Q: What does HSE06 give for a silicon monovacancy next to a hydrogen interstitial in zinc-blende Si0.5Ge0.5 (an ordered alloy, charge -1, spin 1, about C3v symmetry, nucleus: Ge with 4 Si at 2.40 Å, 4.06 Å from the atom with the most spin, mean of 3 alike) (remark: the isotropic part lacks core polarization)?
A: The ⁷³Ge Fermi contact hyperfine interaction is -3.78 MHz and the anisotropic ⁷³Ge hyperfine coupling constant b (A∥ = a + 2b) is -0.74 MHz.